Computed values

a-InGaZnO₄ at a low density of 4.75 g/cm³, In atom (bonded to 5 O; to 6 O without the defect; 2.53 Å from the defect) at an O vacancy (charge 0; the missing O was bonded to 3 In and 1 Ga; nearest metals In at 1.6 Å, In at 2.2 Å, In at 2.5 Å, Ga at 2.6 Å and Zn at 3.4 Å) / LAK on r2SCAN geometries (remark: such values missed their lab check, which had only other elements; a learned potential made the glass) / C_Q(¹¹⁵In) 160 MHz